First-principles data

Ga-doped Σ3 (112)[1-10] symmetric tilt grain boundary of fcc Cu (one solute per 0.63 nm² of boundary area) was studied in r2SCAN (remark: not checked against measurements), where its free-surface segregation energy from a substitutional site in bulk Cu (negative if bound) (solute left where the cleavage finds it) equals -0.46 eV.